DFT results

We ran DFT (PBEsol) on the (0001) surface of Bi [P63/mmc] (10.4 Å film) (remark: doubtful) and found that its density of states within about 0.2 eV of the Fermi energy is 0.405 states/eV per atom.
We ran DFT (PBEsol) on a (010)-oriented surface of Ag2GeHgS3Se [Cm] (thickness t = 4.0 Å) and found that its calculated smallest direct gap is 1.855 eV.
We ran r2SCAN meta-GGA on the (100) surface of LaPtBN [P4/nmm] (7.6 Å film) and found that its density of states within about 0.2 eV of the Fermi energy is 0.463 states/eV per atom.
We ran DD-RSH-CAM on a neutral Al antisite on the Sb site (Al_{Sb}) (site 1 of 4) in ordered Ga0.8Al0.2As0.2Sb0.8 [Imm2] (30 atoms per supercell) (remark: doubtful) and found that its calculated largest spacing between adjacent energy levels near the Fermi level is 0.551 eV, its net spin magnetic moment per cell is 0.250 μB and its largest single-site spin moment (m_max) is 0.042 μB.
When a C-for-N substitution (C_{N}) (next to 6 Ti) in HfN3Ti2 [P4/nmm] (1 in every 24 substituted) is calculated with r2SCAN meta-GGA, the lattice parameter a is 3.081 Å, the length of lattice vector c is 13.06 Å, the average distance from the dopant site to its 6 nearest neighbors is 2.123 Å and the change in cell volume per atom is 0.216 %.
When ordered Al0.625Ga0.375Sb0.5As0.5 [Cm] is calculated with SevenNet-l3i5+D3(BJ) (machine-learned potential), the average volume per atom is 26.2 Å³ per atom.
We ran r2SCAN meta-GGA on a (110)-oriented surface of ordered Zr1.5Ti0.5MoN3 [C2/m] (thickness t = 8.9 Å) and found that its vacuum work function is 2.50 eV.
We ran r²SCAN+D3(BJ) on a (100)-oriented surface of Al3IrLa [I4mm] (thickness t = 4.3 Å) and found that its E_surf is 1.55 J m⁻².
When the (100) surface of Ba6Au2Al [Fmmm] (11.4 Å film) is calculated with DFT (PBEsol), the vacuum work function is 2.50 eV.
When AlGa2In3Te6 [Cm] is calculated with DFT-LDA, the formation energy from the elements is -0.28 eV/atom.
We ran r2SCAN meta-GGA on a (010)-oriented surface of Al2Pt3ZnZr3 [Amm2] (thickness t = 6.1 Å) (remark: doubtful) and found that its density of states within about 0.2 eV of the Fermi energy is 0.951 states/eV per atom.
When a (11-20)-oriented surface of ordered In0.25Al0.75As0.5Sb0.5 [R3m] (thickness t = 6.4 Å) is calculated with r²SCAN+D3(BJ)-ATM, the E_surf is 0.77 J m⁻².